DFT results

Within r2SCAN+rVV10, amorphous Zn17.4Ge10.4In7Al6.6O58.6 (remark: a learned potential made the glass) is found to have a harmonic heat capacity (500 K) of 0.579 J/(g K) and a harmonic heat capacity (600 K) of 0.599 J/(g K).
amorphous Si–B–O–N (32.1 at.% Si, 7.5 at.% B, 30.2 at.% O and 30.2 at.% N) was studied in r2SCAN+rVV10 (remark: a learned potential made the glass; the cells have voids), where its harmonic heat capacity (500 K) equals 1.00 J/(g K) and its harmonic heat capacity (600 K) equals 1.08 J/(g K).
amorphous Ca14.5Al13.3Si12.5O59.6 was studied in r2SCAN+rVV10 (remark: a learned potential made the glass), where its harmonic heat capacity (100 K) equals 0.283 J/(g K), its harmonic heat capacity (150 K) equals 0.440 J/(g K), its harmonic heat capacity (200 K) equals 0.566 J/(g K), its harmonic heat capacity (250 K) equals 0.666 J/(g K), its harmonic heat capacity (300 K) equals 0.746 J/(g K) and its harmonic heat capacity (400 K) equals 0.858 J/(g K).
Within r²SCAN, amorphous Ti55La27Nb18 (remark: a learned potential made the glass; the alloy has partly unmixed) is found to have a harmonic heat capacity (100 K) of 0.220 J/(g K), a harmonic heat capacity (150 K) of 0.261 J/(g K), a harmonic heat capacity (200 K) of 0.280 J/(g K), a harmonic heat capacity (250 K) of 0.290 J/(g K), a harmonic heat capacity (300 K) of 0.296 J/(g K) and a harmonic heat capacity (400 K) of 0.302 J/(g K).
amorphous NiTiZr (atomic ratio Ni:Ti:Zr = 54:27:19) was studied in r²SCAN (remark: a learned potential made the glass), where its harmonic heat capacity (500 K) equals 0.393 J/(g K) and its harmonic heat capacity (600 K) equals 0.396 J/(g K).
amorphous Si80Al12Ca8 oxide was studied in r2SCAN+rVV10 (remark: a learned potential made the glass), where its harmonic heat capacity (100 K) equals 0.267 J/(g K), its harmonic heat capacity (150 K) equals 0.418 J/(g K), its harmonic heat capacity (200 K) equals 0.544 J/(g K), its harmonic heat capacity (250 K) equals 0.650 J/(g K), its harmonic heat capacity (300 K) equals 0.738 J/(g K) and its harmonic heat capacity (400 K) equals 0.871 J/(g K).
Within r2SCAN+rVV10, amorphous Si27.5Sr8.7O63.8 (remark: a learned potential made the glass) is found to have a harmonic heat capacity (100 K) of 0.255 J/(g K), a harmonic heat capacity (150 K) of 0.376 J/(g K), a harmonic heat capacity (200 K) of 0.474 J/(g K), a harmonic heat capacity (250 K) of 0.554 J/(g K), a harmonic heat capacity (300 K) of 0.621 J/(g K) and a harmonic heat capacity (400 K) of 0.721 J/(g K).
amorphous SiBC:H (15 at.% Si, 10 at.% B, 43 at.% C and 32 at.% H, 2.327 g/cm3) was studied in r2SCAN+rVV10 (remark: a learned potential made the glass), where its harmonic heat capacity (100 K) equals 0.170 J/(g K), its harmonic heat capacity (150 K) equals 0.345 J/(g K), its harmonic heat capacity (200 K) equals 0.531 J/(g K), its harmonic heat capacity (250 K) equals 0.715 J/(g K), its harmonic heat capacity (300 K) equals 0.888 J/(g K) and its harmonic heat capacity (400 K) equals 1.18 J/(g K).
amorphous Sb38Ge24Se38 was studied in r2SCAN+rVV10 (remark: a learned potential made the glass), where its harmonic heat capacity (500 K) equals 0.262 J/(g K) and its harmonic heat capacity (600 K) equals 0.263 J/(g K).
Within r²SCAN, a-Co₀.₆₇Fe₀.₁₁Ta₀.₁B₀.₁₂ (remark: a learned potential made the glass; some cells are partly ordered) is found to have a harmonic heat capacity (500 K) of 0.366 J/(g K) and a harmonic heat capacity (600 K) of 0.371 J/(g K).
amorphous C65Si35 at 2.462 g/cm³ was studied in r2SCAN+rVV10 (remark: a learned potential made the glass), where its harmonic heat capacity (500 K) equals 1.07 J/(g K) and its harmonic heat capacity (600 K) equals 1.15 J/(g K).
Within r2SCAN+rVV10, amorphous AsSeS (atomic ratio As:Se:S = 13:56:31) (remark: a learned potential made the glass) is found to have a harmonic heat capacity (500 K) of 0.380 J/(g K) and a harmonic heat capacity (600 K) of 0.383 J/(g K).
amorphous Hf–Si–O–N (28 at.% Hf, 9.8 at.% Si, 35.5 at.% O and 26.7 at.% N) was studied in r2SCAN+rVV10 (remark: a learned potential made the glass), where its harmonic heat capacity (500 K) equals 0.346 J/(g K) and its harmonic heat capacity (600 K) equals 0.361 J/(g K).
amorphous Si–Zr–O–N (31.8 at.% Si, 9 at.% Zr, 14.2 at.% O and 45 at.% N) was studied in r2SCAN+rVV10 (remark: a learned potential made the glass), where its harmonic heat capacity (100 K) equals 0.168 J/(g K), its harmonic heat capacity (150 K) equals 0.293 J/(g K), its harmonic heat capacity (200 K) equals 0.405 J/(g K), its harmonic heat capacity (250 K) equals 0.500 J/(g K), its harmonic heat capacity (300 K) equals 0.580 J/(g K) and its harmonic heat capacity (400 K) equals 0.696 J/(g K).
amorphous Zn34.5Ge5.8Si4.5O55.2 was studied in r2SCAN+rVV10 (remark: a learned potential made the glass), where its harmonic heat capacity (100 K) equals 0.239 J/(g K), its harmonic heat capacity (150 K) equals 0.338 J/(g K), its harmonic heat capacity (200 K) equals 0.414 J/(g K), its harmonic heat capacity (250 K) equals 0.471 J/(g K), its harmonic heat capacity (300 K) equals 0.513 J/(g K) and its harmonic heat capacity (400 K) equals 0.569 J/(g K).
Within r2SCAN+rVV10, amorphous Zr56Hf37La7 oxynitride with 35% N (remark: a learned potential made the glass) is found to have a harmonic heat capacity (500 K) of 0.391 J/(g K) and a harmonic heat capacity (600 K) of 0.404 J/(g K).